Computed values

According to ωB97X-D3(BJ), the product complex of the gas-phase reaction Hf(CH3)2Cp2 + SiH(NH2)3 → HfH(CH3)2Cp + Si(NH2)3(cyclo[CHCHCHCHCH]) (singlet; second reactant: a molecular model of a hydride on nitride; surface modeled: silicon nitride) has a Hf-N Mayer bond index for the longer of the additional bonds between the reactant fragments of 0.33 and a Hirshfeld group charge Q of the atoms originating from the first reactant of -0.22 e.
According to transition-state theory with Eckart tunneling on CCSD(T)//ωB97X-D3(BJ), CoCl2 + SiH2I2 → CoClI + SiH2ClI (gas-phase ligand exchange) (remark: not checked against measurements; its basis overbinds saddles with such heavy atoms, so the barrier is probably too low) has a log10 rate constant (cm3 molecule-1 s-1, 100 °C, high-P limit) of -15.7, a log10 rate constant (cm3 molecule-1 s-1, 200 °C, high-P limit) of -15.3, a log10 rate constant (cm3 molecule-1 s-1, 300 °C, high-P limit) of -15.1 and a log10 rate constant (cm3 molecule-1 s-1, 400 °C, high-P limit) of -14.9.
According to RPBE//rev-vdW-DF2, the reaction MoO2Cl2* + SiCl3* → MoO2Cl* + SiCl4* on Si-terminated Mo5Si3(110) has a transition-state energy relative to the separately adsorbed reactants of 1.34 eV.
At the transition-state theory with Eckart tunneling on PBE0-D3(BJ)//ωB97X-D3(BJ) level, Ga(CH3)2(OH) + H2O → Ga(CH3)(OH)2 + CH4 (gas-phase protonolysis) (remark: the same calculation in ωB97M-V missed its lab check on rates) shows a log10 rate constant (cm3 molecule-1 s-1, 100 °C, high-P limit) of -20.2, a log10 rate constant (cm3 molecule-1 s-1, 200 °C, high-P limit) of -18.9, a log10 rate constant (cm3 molecule-1 s-1, 300 °C, high-P limit) of -17.9 and a log10 rate constant (cm3 molecule-1 s-1, 400 °C, high-P limit) of -17.2.
According to PBEsol ΔSCF on r²SCAN+rVV10 geometries, a surface Hf atom (bonded to 4 O, and to C of the adsorbate; 0.9 Å below the adsorbate-free surface's top heavy atom) beside intact adsorbed SiMe3(NHSiMe3) on bare (001) surface of monoclinic HfO2 (adsorption density 0.95 nm⁻²) (remark: its lab check passed, but had no case like this; the surface is metastable, as it has a lower form; its calibration, in a metal, may not carry over; at best metastable, as a reacted form is lower; a bond of the surface opens; less sure for a transition metal in a compound) has a Hf 4f7/2 binding energy (referenced to the vacuum level of the adsorbate-free surface, calibrated to one measured line) of 22.00 eV.
At the DD-PBE0 on HSE06 geometries level, a Ta_Sn-Zn_Sn pair in rutile stannic oxide (P42/mnm) (charge +1, spin 1, about C1 symmetry, nucleus: O with 2 Sn at 2.19 to 2.21 Å and 1 Zn at 2.22 Å, 2.88 Å from the atom with the most spin) shows an isotropic part of the ¹⁷O hyperfine tensor of -25.1 MHz, a uniaxial hyperfine constant b of the oxygen-17 nucleus (A∥ = a + 2b) of -66.6 MHz, a ¹⁷O NQCC of -13.7 MHz and a Voronoi spin population of the atom of 0.928 electrons.
At the r²SCAN+rVV10 level, the band of the Si-O stretch of O bonded to Ga and Si (mixed with the Ga-O stretch of O bonded to Ga and Si; one mode per cell) at the reacting site after the step Ga-O-H* + HfCl4 → Ga-O-HfCl3* + HCl (earlier: GaMe3 binds at O-H and loses Me as CH4, then H2O replaces the grafted group's Me with OH, releasing CH4 (twice)) on α-cristobalite SiO2(101) slab bearing 4.9 single silanols (≡Si-OH) per square nanometer of surface (simulation cell of 1.6 nm²) (remark: the product may have lower forms) shows an average interatomic distance in the bonds that stretch of 1.592 angstrom, a bond-projected interatomic force constant in Cartesian coordinates of 31.3 eV/Å² and a share of the assigned vibration in the band of 59 %.
According to HSE06 on r²SCAN geometries, a Zn atom (bonded to 4 O at 1.89 to 2.02 Å) (the higher in coupling of 2 such) in amorphous Ga-Zn oxide (Ga:Zn = 1:2) (defect-free, quenched sample 7) (remark: such values missed their lab check; a learned potential made the glass) has a ⁶⁷Zn C_Q of 26.7 MHz.
According to r2SCAN, an In atom (bonded to 6 O; 3.16 Å from the defect) at interstitial H (charge -1; as H on metal; nearest metals In at 1.9 Å, In at 1.9 Å, Ga at 2.6 Å, In at 3.2 Å and Ga at 3.3 Å) in amorphous indium gallium oxide with an atomic In:Ga ratio of 2:1 (remark: not checked against measurements; a learned potential made the glass; usually not the lowest form at this charge; includes a lasting rearrangement of the glass; without the cell's charged background, about 0.2 eV higher per unit of positive charge; with the core hole its sign may differ) has an initial-state contribution to the In 1s binding energy shift from the average over In atoms in the defect-free film of -0.44 eV and an In 1s binding energy shift in the initial-state approximation, relative to the same atom without the defect of -0.66 eV.
According to r²SCAN on r²SCAN+rVV10 geometries, a surface Ag atom (bonded to 9 Ag, and to Al of the adsorbate; level with the adsorbate-free surface's top heavy atom; one of 3 alike) beside the adsorbed product of the step AlMe3 → AlMe2* + Me* on adsorbate-free Ag (111) facet (adsorption density 0.87 nm⁻²) (remark: the product may have lower forms) has an atoms-in-molecules (AIM) charge on Ag in the ground state of -0.11 e, a QTAIM charge of Ag in the presence of the core hole, including the hole's charge of 0.31 e and a difference between the highest and lowest initial-state Ag 3d5/2 shifts of like atoms of 0.09 eV.
According to r²SCAN+rVV10//rev-vdW-DF2, Co/Si-terminated CoSi2(110) with adsorbed HMe-amd (HMe-amd: N,N'-dimethylacetamidine) (remark: the same calculation in rev-vdW-DF2 missed its lab check) has a binding energy to the surface (negative if bound) of -2.12 eV and an energy of formation from CH4(g), NH3(g) and H2(g) of 3.03 eV.
According to optB88-vdW//rev-vdW-DF2, the reaction MoOCl4* + Al* → MoOCl3* + AlCl* on Mo(110) precovered with 14.3 Al per nm² (1.12 nm² cell) (remark: the same calculation in rev-vdW-DF2 missed its lab check on clean surfaces' barriers; only an estimate, as no saddle converged; the clean surface's value is doubtful) has a coverage-induced shift of the transition-state energy from its clean-surface value, both relative to the gas phase of 2.92 eV.